DFT results

GaAs (gallium arsenide), hydrogen interstitial defect adjacent to a gallium vacancy, charge -2, atom: As with 1 H at 1.51 Å and 3 Ga at 2.45 Å, 1.5 Å from the defect | r2SCAN | ground-state Bader charge of As -0.27 e | Δq_Bader(As) relative to the pristine bulk 0.40 e
CuAu-I ordered InGaAs2 (space group P-4m2), Ti on Ga's site, In and Ga in alternate (001) planes (the real alloy is mostly random), charge +1 | r2SCAN | average net Bader charge of 4 arsenic atoms at a distance of 2.5 Å from the defect centre -0.88 e | average net Bader charge of 8 indium atoms at a distance of 4.2 Å from the defect centre 0.71 e | average net Bader charge of 4 gallium atoms at a distance of 4.2 Å from the defect centre 0.68 e